{"compound": "AgCuCdGeSe4", "space_group": "I-4, #82", "method": "r²SCAN+SOC", "remark": "The undoped crystal's own electrons and holes change the coefficient by 10 μV/K or more up to 10¹⁸ per cm³ at 300 K, up to 10¹⁹ at 600 K and up to 10²⁰ at 900 K, and the second set's often at heavier doping and lower temperature too. Those values, of which some even have their sign reversed, hang on the gap, and on giving electrons and holes the same relaxation time. r2SCAN usually makes a gap too narrow. HSE06 gives these bands a gap of 0.76 eV", "intrinsic electrical conductivity in the a direction divided by the relaxation time at 300 K [×10¹⁸ per Ω m s]": 0.11, "intrinsic electrical conductivity in the a direction divided by the relaxation time at 600 K [×10¹⁸ per Ω m s]": 0.75, "intrinsic electrical conductivity in the a direction divided by the relaxation time at 900 K [×10¹⁸ per Ω m s]": 1.9, "σcc/τ at zero doping and T = 300 K [×10¹⁸ per Ω m s]": 0.094, "σcc/τ at zero doping and T = 600 K [×10¹⁸ per Ω m s]": 0.71, "σcc/τ at zero doping and T = 900 K [×10¹⁸ per Ω m s]": 1.8}
{"compound": "Hg2CdTe3", "space_group": "Cc, #9", "method": "HSE06+SOC", "σ/τ (no doping, third principal direction, T = 300 K) [×10¹⁸ per Ω m s]": 0.030, "σ/τ (no doping, third principal direction, T = 600 K) [×10¹⁸ per Ω m s]": 0.35, "σ/τ (no doping, third principal direction, T = 900 K) [×10¹⁸ per Ω m s]": 0.97}